First-principles data

HSE06-D3//r2SCAN+rVV10 run on SO2 on clean Si(100)-p(2×2) with buckled dimers, molecular adsorption, coverage 0.85 nm⁻² (remark: the same calculation in r2SCAN+rVV10 missed its lab check) finished: E_slab+ads − E_slab − E_ads,free = -2.90 eV
HSE06-D3//r2SCAN+rVV10 run on adsorbed AsCl3 on alpha-cristobalite SiO2(101), 4.9 single SiOH/nm², molecular adsorption, coverage 0.61 nm⁻² (remark: the same calculation in r2SCAN+rVV10 missed its lab check) finished: E_slab+ads − E_slab − E_ads,free = -0.65 eV
rev-vdW-DF2 run on atomic F adsorbed on Mo(321) precovered with 16.2 Si per nm², 1.11 nm² cell (remark: this method missed its lab check on clean surfaces; the surface itself rearranges) finished: chemisorption or physisorption energy (negative if bound) = -5.34 eV, change in adsorption energy relative to the clean surface (positive = weaker binding) = 0.47 eV
r2SCAN+rVV10//rev-vdW-DF2 run on CH3CH2CH3 adsorbed on the W (110) facet (remark: the same calculation in rev-vdW-DF2 missed its lab check) finished: chemisorption or physisorption energy (negative if bound) = -0.47 eV, formation energy relative to CH4(g) and H2(g) = 1.04 eV
rev-vdW-DF2//r2SCAN+rVV10 run on SiPh(OMe)3 adsorbed on amorphous Al2O3 with 7.2 OH per nm², molecular adsorption, coverage 0.45 nm⁻² (remark: not checked against measurements; one small patch, and a learned potential made the glass; the surface is metastable, as it has a lower form) finished: E_slab+ads − E_slab − E_ads,free = -1.47 eV
vdW-DF2 run on CF3CH2OH adsorbed on bare Cu(111), coverage 1.14 per nm², intact (remark: the same calculation in r2SCAN+rVV10 missed its lab check) finished: E_slab+ads − E_slab − E_ads,free = -0.31 eV
RPBE-D3//r2SCAN+rVV10 run on dicobalt hexacarbonyl tert-butylacetylene adsorbed on bare AlN(10-10), molecular adsorption, coverage 0.59 nm⁻² (remark: not checked against measurements; at best metastable, as a reacted form is lower in r2SCAN+rVV10) finished: E_slab+ads − E_slab − E_ads,free = -4.63 eV
RPBE-D3//r2SCAN+rVV10 run on H2O over chlorinated rutile TiO2(110) bearing Cl at 2.6 nm⁻² in terminal and 2.6 nm⁻² in bridging sites, molecular adsorption, coverage 0.87 nm⁻² (remark: not checked against measurements; depends on the slab's thickness) finished: E_slab+ads − E_slab − E_ads,free = -1.02 eV
rev-vdW-DF2//r2SCAN+rVV10 run on O adatom on clean m-HfO2(-111), θ = 0.76 nm⁻² (remark: not checked against measurements) finished: E_slab+ads − E_slab − E_ads,free = -2.94 eV, adsorption energy using one-half the total energy of free O2 as the zero = 0.14 eV
rev-vdW-DF2 run on Ta(NMe2)5 adsorbed on bare CoSi2(111), ending in a Si-Co-Si trilayer, molecular adsorption, coverage 0.91 nm⁻² (remark: not checked against measurements; at best metastable, as a reacted form is lower in r2SCAN+rVV10) finished: E_slab+ads − E_slab − E_ads,free = -0.87 eV
rev-vdW-DF2//r2SCAN+rVV10 run on WF6 adsorbed on amorphous InGaZnO4 with 6.9 OH per nm², coverage 0.86 per nm², intact (remark: not checked against measurements; one small patch, and a learned potential made the glass; the surface is metastable, as it has a lower form; a bond of the surface opens) finished: E_slab+ads − E_slab − E_ads,free = -1.66 eV
r2SCAN+rVV10//rev-vdW-DF2 run on C2H4 adsorbed on Rh(111) with a precoverage of 6.0 CH3C nm⁻², 1.01 nm² of surface per periodic cell (remark: the same calculation in rev-vdW-DF2 missed its lab check on clean surfaces; the slab's lower magnetic state isn't used) finished: chemisorption or physisorption energy (negative if bound) = -1.16 eV, change in adsorption energy relative to the clean surface (positive = weaker binding) = 0.33 eV